Calculations on a Se-for-O substitution in low quartz (SiO₂) (charge -1, spin 1/2, about C1 symmetry, nucleus: O with 2 Si at 1.59 to 1.67 Å, 1.67 Å from the atom with the most spin) with HSE06 hybrid DFT (remark: this charge is never the stable one) yield an isotropic part of the ¹⁷O hyperfine tensor of -18.6 MHz, a ¹⁷O anisotropic HFCC A_aniso (A∥ = A_iso + 2A_aniso) of -2.44 MHz, a ¹⁷O quadrupole coupling constant of -5.18 MHz, an asymmetry parameter of the electric-field-gradient (EFG) tensor of 0.26, a spin-up minus spin-down electron count in the atom's Voronoi cell of 0.017 electrons and a N_s↑ − N_s↓ in the atom's PAW sphere of 0.002 electrons.
With r2SCAN+rVV10, we obtain for m-phase ZrO₂ (P21/c) containing lutetium at 3.12% and tantalum at 3.12% of all cations (stress-free, one quasi-random Zr30LuTaO64 cell) a mean q_B(Lu) of 2.21 e, a mean q_B(Zr) of 2.68 e, a mean q_B(Ta) of 3.03 e and a mean q_B(O) of -1.34 e.
With r2SCAN+rVV10, we obtain for a free-standing (1̄11) slab of monoclinic (P21/c) ZrO₂ with 3 cation layers (bare) (remark: not checked against measurements) a surface formation energy (mean of both faces) of 1.4 J m-2, an energy above the bulk monoclinic (P21/c) polymorph of 627.9 meV per cation and a magnitude of the vacuum-level step across the film of 0.00 eV.
With RPBE//rev-vdW-DF2, we obtain for atomic Cl on Cl-precovered Ru(0001) (6.9 Cl/nm²) (1.02 nm² cell) (remark: the same calculation in rev-vdW-DF2 missed its lab check on clean surfaces) an E_ad (negative = bound) of -2.09 eV and a shift in adsorption energy vs. the clean surface (positive if weaker) of 1.31 eV.
Calculations on the gas-phase reaction TaCl2(NMe2)3 → TaCl2(NMe2)2 + NMe2 with a collision-limit estimate on ωB97M(2)//PBE0-D3(BJ) (remark: not checked against measurements) yield an upper bound on log10(k∞/s⁻¹) at 200 °C of -13.1, an upper bound on log10(k∞/s⁻¹) at 300 °C of -7.5 and an upper bound on log10(k∞/s⁻¹) at 400 °C of -3.5.
Calculations on F on O's site next to a vacancy of Mg in MgO [Fm-3m] (in its lowest form at each charge) with HSE06 hybrid DFT (remark: the supercell may bias an open shell's anisotropy; not checked against measurements) yield a lowest (most negative or least positive) strain derivative of the formation energy among defect orientations, (001) biaxial tension, charge state +1, Fermi level at the valence band maximum of -61 meV/%, a (dE_f/dε_∥)_max over orientations, (001) biaxial strain, tension positive, q = +1, E_F = E_VBM of -25 meV/%, a strain derivative of the defect formation energy for uniaxial stress along [110] (tensile strain positive), charge state +1, E_F at the VBM, minimum over defect orientations of -29 meV/% and a max ∂E_form/∂ε for [110] uniaxial stress, tension positive, maximum taken over orientations, charge state q = +1, ε_F = VBM of -12 meV/%.
Calculations on Ti(HBr)NBr(a) → TiNBr(a) + HBr(a), TiN(100), N/Ti termination with optB88-vdW//rev-vdW-DF2 (remark: the same calculation in rev-vdW-DF2 missed its lab check; freeing the products takes more than this barrier; the barrier may be far too high, as the path may not begin at the reactant's lowest pose; only an estimate, as no saddle converged; a reactant or product has no intact minimum) yield an activation barrier relative to the adsorbed reactant of 0.23 eV.
Calculations on the Rh(C₂H₄)(CO)₂* fragmentation step giving Rh(CO)₂* + C₂H₄* on an Rh(111) slab with harmonic transition-state theory on rev-vdW-DF2 (remark: this method missed its lab check on barriers; DFT didn't follow the whole path) yield a 200 °C forward rate constant, log10(k/s⁻¹) of 5.9, a 300 °C forward rate constant, log10(k/s⁻¹) of 7.1, a 400 °C forward rate constant, log10(k/s⁻¹) of 8.0 and a log10 of the reverse reaction rate per site in s⁻¹ at unit coverages and 300 °C of 8.2.
With rev-vdW-DF2, we obtain for solid Zn2(S2CNEt2)2(Et)2 (molecular crystal, space group P21/c, 2 formula units per primitive cell) (remark: this method missed its lab check on differences between like compounds; melting and decomposition are ignored; this method overstates metal-organics' vapor pressures, on average over tenfold; this functional's sublimation energies depend on the pseudopotentials) a log10(p_vap/Pa) at 25 °C of -3.7, a log10(p_vap/Pa) at 100 °C of 0.6, a log10(p_vap/Pa) at 150 °C of 2.5, a log10(p_vap/Pa) at 200 °C of 4.1 and a temperature giving 1 Torr saturation vapor pressure over the solid of 412 K.
Calculations on the gas-phase MoOF₄·B(OH)(OSiH₃)₂ reactant adduct prior to conversion into Mo(OB(OSiH₃)₂)(OH)F₄ (singlet; second reactant: a molecular model of boron's hydroxyl; surface modeled: silica) with ωB97X-D3(BJ) yield an entropy minus the summed entropies of the isolated reactants, all at 1 bar and 298 K of -165.0 J/(mol K) and an overall charge on the first reactant's atoms by Hirshfeld (stockholder) partitioning of -0.10 e.
With rev-vdW-DF2, we obtain for amidinate ligand loss (Al(Me-amd)I* → AlI* + Me-amd*) on the Al/Sc termination of Al₃Sc(111) (Me-amd: N,N'-dimethylacetamidinate) (remark: this method puts whole depositions too far uphill) a surface reaction energy ΔE, each adsorbate in its own cell of 0.20 eV.
With optB88-vdW//rev-vdW-DF2, we obtain for the elementary step OH* + * → H* + O* on Mo(110) with 10.7 O/nm² pre-adsorbed (1.12 nm² cell) (remark: the same calculation in rev-vdW-DF2 missed its lab check on clean surfaces' barriers; the layer has a lower arrangement that the search missed) an activation barrier relative to the adsorbed reactant of 1.28 eV and an E_TS(covered) − E_TS(clean), both relative to the gas phase of 0.71 eV.
With r2SCAN meta-GGA, we obtain for an O atom (bonded to 2 Ga; to 1 In and 2 Ga without the defect; 2.54 Å from the defect) at interstitial H (charge -1; as a hydroxyl; nearest metals Ga at 2.4 Å, Ga at 2.4 Å, In at 2.6 Å, In at 2.6 Å and Ga at 3.0 Å) in amorphous In-Ga-Zn oxide (In:Ga:Zn = 1:3:2) (remark: such values missed their lab check; a learned potential made the glass; it may ionize in a larger cell; metals trap two of the electrons, and in HSE06 such forms are almost never as stable as charge +1) a ¹⁷O NMR quadrupolar coupling parameter C_Q of -4.41 MHz and an EFG tensor asymmetry of 0.74.
Calculations on wurtzite GaN with Zn on 12.5% of the cation sites and compensating vacancies on 4.17% of the N sites (stress-free, one quasi-random Ga42Zn6N46 cell) with HSE06 hybrid DFT (remark: the same calculation in r2SCAN+rVV10 missed its lab check) yield a high-frequency relative permittivity ε_∞ perpendicular to c of 5.19 and an out-of-plane optical dielectric constant (parallel to c) of 5.32.
With DD-PBE0, we obtain for interstitial Cl in non-crystalline In₂O₃ (at a site where it rests at charge -1 as a chloride ion, with Cl bonded to In at 2.58 Å, In at 2.60 Å, In at 2.96 Å, Fermi level at the conduction band minimum, against ½Cl2) (remark: a learned potential made the glass; not checked against measurements; one site in one model) an E^f (q = -1) of -0.36 eV.
With HSE06 on r2SCAN geometries, we obtain for a Ga atom (bonded to 4 O at 1.79 to 1.92 Å) in non-crystalline In–Ga–Zn oxide with [In]:[Ga]:[Zn] = 4:1:1 (defect-free, quenched sample 2) (remark: such values missed their lab check; a learned potential made the glass) a ⁷¹Ga C_Q of 19.2 MHz.
With DFT (PBEsol), we obtain for the band of the bend of CH bonded to two C (mixed with the bend of CH bonded to two C and Hf; the 7th highest in wavenumber of 7 such; 2 modes per cell) at the reacting site after the step O-H* + Hf(MeCp)2Me(OMe) → O-Hf(MeCp)2(OMe)* + CH4 on OH-terminated α-Al₂O₃(0001) with 15.3 bridging OH nm⁻² (1.4 nm² cell) (remark: such values missed their lab check in r2SCAN+rVV10; the product may have lower forms) an intensity-weighted mean harmonic frequency of 727 cm^-1.
With harmonic transition-state theory on RPBE//rev-vdW-DF2, we obtain for the reaction SiH4* → SiH3* + H* on Si-terminated tetragonal MoSi2(112) precovered with 4.0 N(CH3)2 per nm² (1.24 nm² cell) (remark: the saddle has no imaginary mode on a rigid slab) a log10 of the unblocked reaction probability per gas-surface encounter at 300 °C (no blocking by the layer) of -18.1.
Calculations on a Ga atom (neighbours O at 1.86, 1.89, 2.01 and 2.27 Å; nearest metal Zn at 3.00 Å; 1.81 Å from the defect) with the most spin in its sphere at an O vacancy holding one H (charge 0; as H on metal; the missing O was bonded to 2 Ga and 1 Zn; nearest metals Ga at 1.8 Å, Ga at 2.0 Å, Zn at 2.1 Å, Ga at 2.9 Å and Ga at 3.6 Å) in non-crystalline In–Ga–Zn oxide with [In]:[Ga]:[Zn] = 1:4:1 with r2SCAN meta-GGA (remark: not checked against measurements; a learned potential made the glass; it may ionize in a larger cell; this method's Ga and In couplings were 30 to 70% too small in two measured radicals; the isotropic part lacks core polarization; this form is never the stable one in HSE06) yield an isotropic hyperfine parameter for ⁶⁹Ga of 3810 MHz, a principal ⁶⁹Ga hyperfine coupling constant of smallest magnitude of 3746 MHz, a principal value of A(⁶⁹Ga) with the second-largest magnitude of 3748 MHz and a ⁶⁹Ga hyperfine principal value (largest in magnitude) of 3936 MHz.
With LC-ωPBE-D3(BJ)/SMD//B3LYP-D4, we obtain for the aqueous cleavage of the Si-N bond of Si(NH2)2F-NHSiH3 (a cluster model of silicon nitride) by water (helped by HF) (3 further explicit waters, etchant at 1 mol/L, associative path) (remark: this method missed its lab check) a G(reactant complex) − G(separated reactants) at 25 °C of 14.6 kJ/mol, a first transition-state free energy referenced to the reactants at infinite separation (silicon–oxygen bond formation, 25 °C) of 29.1 kJ/mol, a Gibbs free energy at 25 °C of adduct intermediate Int1 referenced to the infinitely separated reactants of -4.7 kJ/mol, a ΔG‡ of TS2 (3 H transfers) measured from the separated reactants at 25 °C of 17.6 kJ/mol, a Gibbs free energy change from the separated reactants to the second intermediate, an adduct, at 25 °C of -21.4 kJ/mol and a free energy of the third transition state (2 hydrogen transfers) relative to the isolated reactants at 25 °C of -13.4 kJ/mol.
With HSE06 on r2SCAN geometries, we obtain for an O atom (bonded to 3 In and 1 Ga at 2.11 to 2.28 Å) in amorphous indium-gallium oxide (1:1 In:Ga) (defect-free, quenched sample 4) (remark: such values missed their lab check; a learned potential made the glass) a ¹⁷O NMR quadrupolar coupling parameter C_Q of -2.53 MHz.
With transition-state theory on HSE06-D3(BJ)//r2SCAN+rVV10, we obtain for the reaction PH3(g) + H* → PH2* + H2(g) (exchange with a surface group; the two bonds swap partners) at a surface Ge atom next to Si on H-terminated Si(001)-(2×1) (2.36 nm² cell) (remark: not checked against measurements) a log10 of the reaction rate per free site in s⁻¹ from the gas at 1 Torr and 400 °C of -11.1, a log10 of the reaction rate per free site in s⁻¹ from the gas at 1 Torr and 600 °C of -7.8, a log10 of the reaction rate per free site in s⁻¹ from the gas at 1 Torr and 800 °C of -5.6, a log10 of the reaction rate per free site in s⁻¹ from the gas at 1 Torr and 1000 °C of -4.1, a log10(k/s⁻¹) from the adsorbed state at 400 °C of -3.7 and a log10(k/s⁻¹) from the adsorbed state at 600 °C of -0.1.
Calculations on an O atom (bonded to 4 In; 3.40 Å from the defect) at an O vacancy holding one H (charge +1; as H on metal; the missing O was bonded to 4 In; nearest metals In at 2.2 Å, In at 2.3 Å, In at 2.5 Å, In at 2.7 Å and Zn at 2.9 Å) in amorphous indium-zinc oxide (5:1 In:Zn) with r2SCAN meta-GGA (remark: such values missed their lab check; a learned potential made the glass; the sign means little, as η is near 1) yield a ¹⁷O NMR quadrupolar coupling parameter C_Q of -2.93 MHz and an EFG tensor asymmetry of 0.93.
Calculations on interstitial H in VN [P-6m2] (under 1 bar of H2, if no compound forms) with r2SCAN+rVV10 on rescaled r2SCAN geometries (remark: not checked against measurements) yield a log10 of the equilibrium concentration of dissolved H in atoms per host atom at 100 °C of -17.2, a log10 of the equilibrium concentration of dissolved H in atoms per host atom at 400 °C of -11.3 and a log10 of the equilibrium concentration of dissolved H in atoms per host atom at 800 °C of -8.6.
Calculations on interstitial O at the coincidence interface of Al-terminated θ-CuAl2(001) with two sheets of graphene (one solute atom per 1.08 nm², matched at 3:20 surface cells, rotated by 15°, graphene strained by 3.5% and -0.4%) with RPBE+D4 (remark: the same calculation in r2SCAN missed its lab check; an idealized interface, with no sites tried inside the graphene) yield a Rice-Wang strengthening energy per solute atom (positive = strengthening, negative = embrittling), solute remaining on the CuAl₂ surface of -0.06 eV.
Calculations on polar orthorhombic (Pca21) ZrO2 with Ba on 6.25% of the cation sites and compensating vacancies on 3.12% of the O sites (stress-free, one quasi-random Zr30Ba2O62 cell) with r2SCAN+rVV10 (remark: not checked against measurements) yield an a-axis lattice constant of 5.315 Å, a lattice constant b of 5.056 Å and a cell parameter c of 5.144 Å.
With rev-vdW-DF2 with HSE06 band edges, we obtain for a Si-for-As substitution in cubic AlAs (with the pure elements as reservoirs) (remark: not checked against measurements) a defect formation energy with E_F halfway between the VBM and CBM of 1.79 eV and a preferred defect charge q with the electron chemical potential at mid-gap of -1 e.
Calculations on the entrance-channel complex of the gas-phase MoOF₄ + HOSiH₂OSiH₂OH → MoO(OSiH₂OSiH₂OH)F₃ + HF reaction (singlet; path: proton relay through the neighboring OH; second reactant: a molecular model of a pair of neighbouring silanols; surface modeled: silica) with ωB97X-D3(BJ) yield a r(Mo–F) of the scissile bond of 1.88 Å, a Mayer bond order (MBO) of the Mo–F bond cleaved during the reaction of 0.80, a r(H–O) of the scissile bond of 0.97 Å, a separation of the molybdenum and oxygen atoms between which the reaction forms a bond of 2.37 Å, a MBO of the Mo–O bond that forms in the reaction of 0.28 and a separation of the hydrogen and fluorine atoms between which the reaction forms a bond of 1.98 Å.
With ωB97M-V//ωB97X-D3(BJ), we obtain for the gas-phase Br-loss channel [ReBr₄]⁺ → [ReBr₃]⁺ + Br (remark: not checked against measurements) a reaction energy for dissociation at 0 K of 2.63 eV.
Calculations on a N-for-O substitution adjacent to a H interstitial in cubic Y₂O₃ (charge 0, atom: N with 1 H at 1.03 Å, 4 Y at 2.31 to 2.39 Å and 1 O at 2.96 Å, part of the defect) with HSE06 ΔSCF on r2SCAN geometries (remark: such values missed their lab check) yield a ΔE_B(N 1s) relative to N_O (q = -1) of 2.16 eV.
Calculations on one F atom replacing one O atom in a-InGaZnO₄ (at an O site originally bonded to Ga at 1.81 Å, Zn at 2.00 Å, In at 2.10 Å, Fermi level at the conduction band minimum, against ½F2 and ½O2) with DD-PBE0 (remark: a learned potential made the glass; not checked against measurements; one site in one model; includes a lasting rearrangement of the glass) yield an E^f (q = -1) of 0.38 eV.
Calculations on wurtzite AlN with Sc on 25% of the cation sites, with the dopants confined to every second basal plane (stress-free, Al36Sc12N48 cell, single domain) with r2SCAN+rVV10 yield an electronic (clamped-ion) part of the piezoelectric coefficient e33 of -0.52 C m⁻², a relaxed-ion minus clamped-ion piezoelectric constant e33 of 2.38 C m⁻² and a clamped-ion elastic constant C33 of 391 GPa.